cubic ordered InP0.75Sb0.25 in P-43m by LAK → energy of formation -0.38 eV/atom
orthorhombic ordered WGe0.5Si1.5 in Amm2 by PBEsol (remark: doubtful: it includes the strain energy of another functional's geometry) → energy of formation -0.32 eV/atom
GaAlN2 in Cm by PBE+D3 (remark: doubtful: it includes the strain energy of another functional's geometry) → energy of formation -1.14 eV/atom
tetragonal AgGaTe2 in I-42d by r2SCAN+D3(BJ) (remark: doubtful: it includes the strain energy of another functional's geometry) → energy of formation -0.32 eV/atom; vs experiment: formation enthalpy = -119.6 kJ/mol, or -0.3099 eV/atom (298 K, EMF)
monoclinic SrPbZrTiO6 in Pm by PBE → energy of formation -2.81 eV/atom
monoclinic GaAl2 in C2/c by MS2 (remark: doubtful: it includes the strain energy of another functional's geometry) → energy of formation 0.01 eV/atom
Pt3S3Te2Se, ultrathin sheet by PET-OMAD-S (machine-learned potential) → energy of formation -0.29 eV/atom
monoclinic ordered Zr2AlSb0.5P0.5 in Pm by PBE → energy of formation -0.73 eV/atom
trigonal ordered Sn0.5Ge0.5 in P3m1 by PBEsol → energy of formation 0.08 eV/atom
TiNbRu2 in Fm-3m by PBEsol → energy of formation -0.46 eV/atom
rhombohedral GeBiSbTe4 in R3m, ultrathin sheet, 1 layer by PET-MAD-S 1.6 (machine-learned potential) (remark: doubtful: it includes the strain energy of another functional's geometry) → energy of formation -0.13 eV/atom
Hf4Ni7Ge6 in Im-3m by SevenNet-l3i5 (machine-learned potential) → energy of formation -0.65 eV/atom
triclinic Sb3AsP4 in P1 by PET-MAD-S 1.6+D3(BJ) (machine-learned potential) (remark: doubtful: it relaxed to a cell whose proportions differ from the given one's by over 8%) → energy of formation 0.08 eV/atom
monoclinic Cd6S5Se in Cm by r2SCAN → energy of formation -0.79 eV/atom
trigonal Na3Cl2I in P-3m1 by PBE → energy of formation -1.67 eV/atom
trigonal SrZn2AsSb in P3m1 by MACE-MPA-0 (machine-learned potential) → energy of formation -0.56 eV/atom
monoclinic ordered Mg0.25Zn0.75O in Cm by LAK (remark: doubtful: it includes the strain energy of another functional's geometry) → energy of formation -2.09 eV/atom
tetragonal ordered In0.5Ga0.5Se in I4/mcm by RPBE (remark: doubtful: it includes the strain energy of another functional's geometry) → energy of formation -0.42 eV/atom
orthorhombic MgTiSnO5 in Cmc21 by PBEsol (remark: doubtful: it includes the strain energy of another functional's geometry) → energy of formation -2.52 eV/atom
normal spinel MgIn2O4 by MACE-MPA-0+D3(BJ) (machine-learned potential) → energy of formation -2.10 eV/atom
AlInGa4Se3S3 in Cm by PET-OMat-S+D3(BJ) (machine-learned potential) → energy of formation -0.64 eV/atom
Mg2CrMoO8 in Amm2 by PBE (remark: doubtful: it includes the strain energy of another functional's geometry) → energy of formation -2.15 eV/atom
orthorhombic RuNiGe2 in Pmn21 by r2SCAN → energy of formation -0.30 eV/atom
monoclinic ordered Ge0.375Sn0.625 in Cm by PBE → energy of formation 0.04 eV/atom